DFT results

- Cr2PCl in P-4m2, no. 115: DFT-PBE lowest zone-center optical phonon frequency (negative if imaginary) 65.78 cm-1
- Ta8C5 in R-3m, no. 166, +3% uniaxial strain along [0001]: DFT-r2SCAN DOS within ~0.4 eV of E_F 0.413 states/eV per atom, strain energy 11.26 meV atom⁻¹, applied uniaxial stress (σ > 0 for tension) 9.263 GPa
- HfLi8O6 in R-3, no. 148, at 9 GPa: DFT-PBEsol atomic volume 8.1 A^3/atom
- RuCo3Si4 in R3, +2% biaxial strain in the (0001) plane: DFT-PBE DOS within ~0.2 eV of E_F 0.615 states/eV per atom, DOS spin polarization near E_F -52.19 %, maximum spin magnetic moment on a single atom 0.285 Bohr magnetons, strain energy 10.23 meV atom⁻¹, average in-plane normal stress (+ tensile, − compressive) 6.802 GPa